We ran ωB97M-V//PBE0-D3(BJ) on gaseous Rh(MeCp)(C2H4)2 and found that its spin multiplicity 2S+1 of the electronic ground state is 1.

When gaseous Mo(NtBu)(NMe2)2⁻ (anion of: (tert-butylimido)bis(dimethylamido)molybdenum) is calculated with ωB97M-V//ωB97X-D3(BJ), the lowest-energy spin multiplicity is 2.

We ran ωB97M-V//ωB97X-D3(BJ) on gaseous MoO2Cl⁻ (anion of: chlorodioxomolybdenum) (remark: a ground state's spin is unsure) and found that its lowest-energy spin multiplicity is 3.

When gaseous RuCl3Br⁻ (anion of: bromotrichlororuthenium) is calculated with ωB97M-V//ωB97X-D3(BJ), the lowest-energy spin multiplicity is 4.

When gaseous SiF2(NEtMe)⁺ (cation of: (ethylmethylamido)difluorosilicon) is calculated with ωB97M-V//ωB97X-D3(BJ), the lowest-energy spin multiplicity is 1.

We ran ωB97M-V//ωB97X-D3(BJ) on gaseous Ta(NEt2)2⁺ (rearranged, cation of: bis(diethylamido)tantalum) (remark: a ground state's spin is unsure; spin-contaminated) and found that its lowest-energy spin multiplicity is 1.

We ran ωB97M-V//PBE0-D3(BJ) on gaseous SnMe2 and found that its spin multiplicity 2S+1 of the electronic ground state is 1.

We ran ωB97M-V//PBE0-D3(BJ) on gaseous Co(triaz)3 (triaz: 1,3-diisopropyltriazenido) and found that its spin multiplicity 2S+1 of the electronic ground state is 1.

When gaseous Fe(nacnac)2 (nacnac: N,N'-dimethyl-2,4-pentanediiminato) is calculated with ωB97M-V//PBE0-D3(BJ) (remark: a ground state's spin is unsure), the spin multiplicity 2S+1 of the electronic ground state is 5.

When gaseous Mo(CO)2(PMe3) (name: dicarbonyl(trimethylphosphine)molybdenum) is calculated with ωB97M-V//ωB97X-D3(BJ), the lowest-energy spin multiplicity is 1.

We ran ωB97M-V//ωB97X-D3(BJ) on gaseous WH2F⁺ (cation of: fluorodihydridotungsten) and found that its lowest-energy spin multiplicity is 3.

We ran ωB97M-V//ωB97X-D3(BJ) on gaseous Re(SiH3)F5 and found that its 2S+1 (ground state) is 2.

When gaseous MoMe5 is calculated with ωB97M-V//PBE0-D3(BJ), the spin multiplicity 2S+1 of the electronic ground state is 2.

When gaseous MoBr(CO)4⁺ (cation of: bromotetracarbonylmolybdenum) is calculated with ωB97M-V//ωB97X-D3(BJ) (remark: a ground state's spin is unsure), the lowest-energy spin multiplicity is 1.

We ran ωB97M-V//PBE0-D3(BJ) on gaseous Ge(guan)2 (guan: N,N'-diisopropyl-2-dimethylamidoguanidinato) and found that its spin multiplicity 2S+1 of the electronic ground state is 1.

We ran ωB97M-V//PBE0-D3(BJ) on gaseous SF5 and found that its spin multiplicity 2S+1 of the electronic ground state is 2.

When gaseous Mo(CO)2⁺ (cation of: dicarbonylmolybdenum) is calculated with ωB97M-V//ωB97X-D3(BJ), the lowest-energy spin multiplicity is 6.

When gaseous Pd(OH)⁺ (cation of: hydroxopalladium) is calculated with ωB97M-V//ωB97X-D3(BJ), the lowest-energy spin multiplicity is 3.

We ran ωB97M-V//ωB97X-D3(BJ) on gaseous Co(EtCp)H⁻ (anion of: (ethylcyclopentadienyl)hydridocobalt) and found that its lowest-energy spin multiplicity is 3.

When gaseous FeO(OH)2 (name: dihydroxooxoiron) is calculated with ωB97M-V//ωB97X-D3(BJ), the lowest-energy spin multiplicity is 5.

We ran ωB97M-V//ωB97X-D3(BJ) on gaseous RhBr(CO)3 (name: bromotricarbonylrhodium) and found that its lowest-energy spin multiplicity is 1.

We ran ωB97M-V//PBE0-D3(BJ) on gaseous Sn(NEtMe)2 and found that its spin multiplicity 2S+1 of the electronic ground state is 1.

We ran ωB97M-V//PBE0-D3(BJ) on gaseous Fe(nacnac)3 (nacnac: N,N'-dimethyl-2,4-pentanediiminato) (remark: a ground state's spin is unsure) and found that its spin multiplicity 2S+1 of the electronic ground state is 2.

When gaseous ZrCp2⁺ (cation of: bis(cyclopentadienyl)zirconium) is calculated with ωB97M-V//ωB97X-D3(BJ), the lowest-energy spin multiplicity is 2.

When gaseous Ir(dmae)⁺ (cation of: (2-dimethylaminoethoxo)iridium) is calculated with ωB97M-V//ωB97X-D3(BJ), the lowest-energy spin multiplicity is 2.

When gaseous Ga(OMe)2⁺ (cation of: dimethoxogallium) is calculated with ωB97M-V//ωB97X-D3(BJ), the lowest-energy spin multiplicity is 1.

We ran ωB97M-V//ωB97X-D3(BJ) on gaseous CoF(CO)2⁺ (cation of: dicarbonylfluorocobalt) and found that its lowest-energy spin multiplicity is 4.

When gaseous OsF5⁺ (cation of: osmium pentafluoride) is calculated with ωB97M-V//ωB97X-D3(BJ), the lowest-energy spin multiplicity is 3.

We ran ωB97M-V//PBE0-D3(BJ) on gaseous ReCp(CO)2(PEt3) and found that its spin multiplicity 2S+1 of the electronic ground state is 1.

We ran ωB97M-V//ωB97X-D3(BJ) on gaseous ScMe2⁻ (anion of: dimethylscandium) and found that its lowest-energy spin multiplicity is 1.

When gaseous RhHBr2 is calculated with ωB97M-V//PBE0-D3(BJ) (remark: a ground state's spin is unsure), the spin multiplicity 2S+1 of the electronic ground state is 1.

We ran ωB97M-V//ωB97X-D3(BJ) on gaseous IrF3⁻ (anion of: iridium trifluoride) (remark: a ground state's spin is unsure) and found that its lowest-energy spin multiplicity is 4.